DFT results

When outward diffusion of fluorine at the Mo/Si-terminated tetragonal MoSi₂(110) surface (the most weakly bound atom of an adsorbed layer of 5.6 F atoms/nm² (3 per cell), with the others left on the surface, from its most stable site 2.15 to 4.3 Å deep to that on the surface) is calculated with RPBE on rescaled rev-vdW-DF2 geometries (remark: not checked against measurements; run without spin, though it may be magnetic; metastable, as a structure with a displaced host atom lies over 1 eV lower; a lower route may have been missed; the saddle leads to a state with a displaced host atom; not the effective barrier, as the route passes a lower minimum that would trap the atom), the energy of the saddle point relative to the starting site, without zero-point energy is 0.06 eV.

We ran r²SCAN+rVV10 on rescaled rev-vdW-DF2 geometries on outward O diffusion at NiAl(100) (Al-terminated) (subsurface (up to 2.15 Å deep) → surface, most stable site of each, for the weakest-bound O at 10.6 atoms/nm² (7/cell), others still adsorbed) (remark: not checked against measurements; the layer reconstructs the surface, and other reconstructions may be lower; a whole plane shifted sideways, so it may depend on the slab's size; metastable, as a structure with a displaced host atom lies lower; a lower minimum on the inner side makes the barrier from there higher; the saddle leads to a state with a displaced host atom; not the effective barrier, as the route passes a lower minimum that would trap the atom) and found that its energy of the saddle point relative to the starting site, without zero-point energy is 0.09 eV.

When outward migration of P at the Si-terminated (021) surface of C49-TiSi₂ (axes a < c < b, 1.2 P atoms/nm², from its most stable site 2.37 to 4.73 Å deep to that up to 2.37 Å deep) is calculated with r²SCAN+rVV10 on rescaled rev-vdW-DF2 geometries (remark: not checked against measurements; the real surface would probably be partly covered by its own adatoms; metastable, as a structure with a displaced host atom lies over 1 eV lower; a lower minimum on the inner side makes the barrier from there higher; the saddle leads to a state with a displaced host atom; not the effective barrier, as the route passes a lower minimum that would trap the atom), the energy of the saddle point relative to the starting site, without zero-point energy is 0.06 eV.

When outward migration of Si at the γ-TiAl(110) surface with Al termination (indices of the four-atom cell, 1.5 Si atoms/nm², from its most stable site 2.15 to 5 Å deep to that up to 2.15 Å deep) is calculated with rev-vdW-DF2 (remark: not checked against measurements; a whole plane shifted sideways, so it may depend on the slab's size; metastable, as a structure with a displaced host atom lies over 1 eV lower; the saddle leads to a state with a displaced host atom; not the effective barrier, as the route passes a lower minimum that would trap the atom), the energy of the saddle point relative to the starting site, without zero-point energy is 0.09 eV.